| crystal | space group | system | theory | lowest optical phonon at the zone centre (negative if imaginary) [cm⁻¹] |
|---|---|---|---|---|
| rocksalt GaN | - | -3% biaxial strain in the (111) plane, other dimensions held | GFN1-xTB (tight binding) | 155.5 |
| tetragonal Pd₃CuZn₂ | P4/mmm, No. 123 | - | PBEsol | 102.7 |
| ScHfTi2N4 | P2/m | - | SevenNet-l3i5 (machine-learned potential) | 122.6 |
| tetragonal TaCo₂B₂ | I4/mmm, No. 139 | -1.5% biaxial strain in the (110) plane | HSE06 | 156.8 |
| Ta6AlGe | Pm-3 | - | MACE-MPA-0 (machine-learned potential) | 64.43 |
| tetragonal AsOCl | P4/nmm, No. 129 | - | SevenNet-0+D3(BJ) (machine-learned potential) | -91.11 |
| monoclinic Ga₄AlAs₃N₂ | C2, No. 5 | at 8 GPa | PBEsol | 98.34 |
| SbSeO | I4/mmm | - | HSE06 | -123.0 |